DFT results

Compound	Space group	experimental value	Functional	Remark	Result
wurtz-kesterite Cu2ZnSiSe4	-	Cu2ZnSiSe4 (orthorhombic wurtz-stannite, Pmn21): density = 5.25 g/cm³ (calculated from X-ray cell)	r²SCAN	-	density ρ 5.26 g/cm^3; ΔE vs. competing phases 1 meV per atom; cohesive energy 3.50 eV atom⁻¹
V3Ni10Zn (001)	C2/m, monoclinic	-	RPBE	on (001), next to Ni	DFT-RPBE CO2 dissociation barrier starting from the gas-phase molecule 1.02 eV; RPBE transition-state energy for CO2 dissociation 1.02 eV